Simulation summary

TaAg2Al5 (I4/mmm) / GGA-PBEsol / bulk modulus: 108 GPa
ZrTiVN3 (P3m1), +2.4% biaxial strain in the (0001) plane / r²SCAN / lattice constant a: 3.141 Å / lattice constant c: 7.269 Å / density: 6.205 g/cm³ / mean distance to the nearest neighbour: 2.158 Å / longest distance from N to its first shell of neighbours: 2.262 Å / strain normal to the (0001) plane: -2.048 %